Calculated properties

Q: What does PBEsol on HSE06 geometries give for substitutional chlorine on the carbon site complexed with a vacancy on the silicon sublattice in 4H-SiC (space group P63mc, no. 186) (4H polytype, charge +1, spin 1, on the hexagonal site of Si and the quasi-cubic site of C, about Cs symmetry, nucleus: C with 3 Si at 1.82 to 1.83 Å, 3.33 Å from the atom with the most spin)?
A: The isotropic ¹³C hyperfine coupling constant is 44.7 MHz, the b(¹³C) (where A∥ = a + 2b) is 17.6 MHz and the spin density integrated over the atom's Voronoi cell is 0.418 electrons.